unpassivated a-Al2O3, one impact of a neutral 35 eV Ar atom, normal incidence, impact line 0.79 Å from an O atom 0.6 Å below the top and 0.88 Å from an Al atom 1.2 Å below the top, slab at 0 K / r2SCAN molecular dynamics (remark: not checked against measurements; one trajectory, not a mean; a learned potential made the glass) / broken-bond count in the slab among the atoms that remain, after relaxation 6 / N_new, new bonds in the slab between remaining atoms after relaxing 9